{"compound": "SrCuBiSb", "space_group": "P4/nmm", "method": "r2SCAN+rVV10", "principal component of the electric field gradient at the antimony site [×10²¹ V/m²]": 6.92, "η of the EFG at Sb": 0.00, "Sb quadrupolar coupling magnitude [MHz]": 90.8, "maximum antimony nuclear quadrupole resonance (NQR) frequency [MHz]": 27.3}
{"compound": "Sc₄Ni₅Al", "space_group": "P4/mmm", "method": "r2SCAN", "unscreened Drude plasma energy [eV]": 5.18, "smallest principal value of unscreened ħω_p [eV]": 3.64, "position of the lowest plasmon resonance [eV]": 14.17, "−ε1/ε2 at 633 nm": 0.08, "percentage of solar radiation absorbed by an opaque slab [%]": 41, "VLT (10 nm film) [%]": 42}
{"compound": "KGeON", "space_group": "Pca21", "method": "r2SCAN", "stiffness coefficient c11 [GPa]": 151, "stiffness coefficient c12 [GPa]": 56.4, "stiffness coefficient c13 [GPa]": 37.9, "stiffness coefficient c22 [GPa]": 116, "stiffness coefficient c23 [GPa]": 45.8, "stiffness coefficient c33 [GPa]": 206}
{"compound": "InRuI₆", "space_group": "C2", "method": "r2SCAN+rVV10", "electron mass in a direction 2° away from the perpendicular to the b–c plane [m_e]": 2.1, "electron effective mass me* at 2° from c [m_e]": 4.6, "me* along b [m_e]": 5.8}
{"compound": "Li3Mn2NpSe6", "space_group": "C2/m", "method": "r2SCAN", "principal component of the electric field gradient at the manganese site [×10²¹ V/m²]": -0.17, "η of the EFG at Mn": 0.33, "Mn quadrupolar coupling magnitude [MHz]": 1.32, "maximum manganese nuclear quadrupole resonance (NQR) frequency [MHz]": 0.387}
{"compound": "BaBi2Ta2O9", "space_group": "Cmc21", "method": "r2SCAN + SOC", "valence-band spin splitting [meV]": 0.00, "SOC-induced conduction-band spin splitting [meV]": 8, "spin-splitting strength α in the conduction band [eV Å]": 0.27}
{"compound": "Li4TlSbO6", "space_group": "C2", "method": "r2SCAN", "hole effective mass along the c axis [m_e]": 2.0, "hole effective mass along the b axis [m_e]": 2.5, "effective mass of holes normal to the (100) plane [m_e]": 4.5}
{"compound": "CuInZrSeS2", "space_group": "Cmcm", "method": "r2SCAN", "3d orbital population per Cu atom (occupied states)": 9.6, "barycentre of the filled part of the Cu 3d band referenced to the valence band edge Ev [eV]": -2.64, "5s orbital population per In atom (occupied states)": 1.8, "barycentre of the filled part of the In 5s band referenced to the valence band edge Ev [eV]": -3.34, "5p orbital population per In atom (occupied states)": 0.9, "4d orbital population per Zr atom (occupied states)": 2.7}
{"compound": "CaCo₂GeN", "space_group": "Cmcm", "method": "r2SCAN", "modulus of rigidity (G) [GPa]": 74.5, "E [GPa]": 186, "Poisson's ratio ν": 0.25, "density [g/cm^3]": 6.01, "incompressibility K [GPa]": 124, "universal elastic anisotropy index": 0.19}
{"compound": "MgGa₃Al", "space_group": "Cmce", "method": "r2SCAN", "cell volume per atom [Å³/atom]": 18.3}
{"compound": "BiSb₇", "space_group": "Pm", "method": "r2SCAN+rVV10", "average QTAIM atomic volume of Bi [Å³]": 31.7, "average QTAIM atomic volume of Sb [Å³]": 31.3}
{"compound": "Ge3As2P", "space_group": "C2/m", "method": "r2SCAN+rVV10", "mean Bader charge on germanium atoms [e]": 0.38, "mean Bader charge on arsenic atoms [e]": -0.31, "mean Bader charge on phosphorus atoms [e]": -0.50}